Calculated properties

[HSE06] Sc3Rh2PdGa3(10-10) (#189), 6.2-Å-thick slab (remark: doubtful: it includes the strain energy of another functional's geometry): surface energy = 1.73 J m-2
[PBEsol] LuInO3(0 0 1) (#62), 10.8-Å-thick slab: calculated bandgap energy = 1.63 eV
[HSE06] Mg7Sc (Fm-3m), Hf substituting for Sc, 1 in 8: ΔE_sub = 0.71 eV
[r2SCAN] L12 TaCo3, Au_Ta defect, sublattice concentration 1/8: ΔE_sub = 1.71 eV
[PBEsol] Eu4Zn7CuGa8 (#121) (remark: not the ground state): enthalpy of formation = -0.43 eV atom⁻¹
[r2SCAN] Ga6N2As3Sb (#25): average volume per atom = 19.1 Å^3/atom
[OFR2] Ti2Pt9In (#123): mean density of states in a window of roughly ±0.4 eV centred on EF = 0.414 states/eV per atom
[HSE06] Ta4Rh3 (#191), Ta_Rh^0 defect, supercell size: 28 atoms, chemical potential limit: Ta-rich (remark: doubtful: it includes the strain energy of another functional's geometry): E_form = 0.07 eV